Calculations on an O atom (in C9H21O3Ti; bonded to C and Ti; one of 2 alike) of the adsorbed product of the step O-H* + Ti(OiPr)4 → O-Ti(OiPr)3* + iPrOH on HfO2(001) (monoclinic, hydroxylated, bridging OH at 7.6 nm⁻²) (surface concentration Γ = 0.95 nm⁻²) with r2SCAN ΔSCF on r2SCAN+rVV10 geometries (remark: not checked against measurements; the product may have lower forms) yield an O 1s core-level shift (CLS) vs. O bonded to C and Ti in gas-phase Ti(OiPr)4 of -0.43 eV, an initial-state part of the O 1s shift (relative to O bonded to C and Ti in gaseous Ti(OiPr)4) of 0.67 eV and a final-state (screening) part of the O 1s shift (relative to O bonded to C and Ti in gaseous Ti(OiPr)4) of -1.10 eV.

With PBE0-D3(BJ)/SMD//B3LYP-D4, we obtain for the aqueous cleavage of the Si-H bond of Si(OH)-H on an edge of a ten-atom cage cut from silicon and capped with H, as on a (100) face (a cluster model of silicon) by F⁻ with NH4⁺ (3 more waters included explicitly, 1 mol dm⁻³ etchant with its components already associated, proceeds associatively) (remark: this method missed its lab check) a reactant-complex free energy at 25 °C, referenced to the free reactants of 9.5 kJ mol⁻¹, a ΔG_IM relative to the sum of the isolated reactants (adduct intermediate, T = 25 °C) of 37.7 kJ mol⁻¹, a G(TS2) − G(separated reactants) for the Si–H bond-breaking and H-transfer step at 25 °C of 67.9 kJ mol⁻¹ and a ΔG of the product complex vs. separated reactants (25 °C) of -42.3 kJ mol⁻¹.

With r2SCAN on r2SCAN+rVV10 geometries, we obtain for a C atom (bonded to H and 2 C, and to Si of the surface) of intact adsorbed Ru(EtCp)2 on bare NiSi(010), in the setting Pnma, whose b is the shortest axis (coverage 0.44 per nm²) (remark: the thin slab distorts; the surface is metastable, as it has a lower form; partly dissociated, with a bond stretched by over 18%) an atoms-in-molecules (AIM) charge on C in the ground state of -0.57 e, a final-state Bader charge of C, including the core-hole charge of -1.34 e and an increase in the adsorbate's Bader electron population with the core hole (an overestimate of the charge transfer) of 0.62.

With rev-vdW-DF2, we obtain for an isolated Al atom adsorbed on the basal plane of single-layer 1T-PtSe2 (remark: the same calculation in r2SCAN+rVV10 missed its lab check on barriers) a minimum activation energy for surface diffusion by hopping of 0.297 eV.